formula  space group  theory  bulk elastic modulus [GPa]  experiment
TaMg7  Fm-3m, cubic  MACE-MPA-0 (machine-learned potential)  51  -
HfAl2PbO6  P4/mmm, tetragonal  MACE-MPA-0+D3(BJ) (machine-learned potential)  178  -
magnesium orthogermanate (Mg2GeO4)  P-3m1, trigonal  MACE-MPA-0 (machine-learned potential)  108  Mg2GeO4 (phase not stated): bulk modulus = 179 GPa
ordered Sn0.75Si0.25SSe  P-3m1, trigonal  PET-OMAD-S+D3(BJ) (machine-learned potential)  44  -